* ordered TaW0.5Mo0.5C2 (space group P3m1, no. 156), (11-20) facet, 5.9 Å thick layer: PBEsol density of states within about 0.2 eV of the Fermi level 0.662 states/eV per atom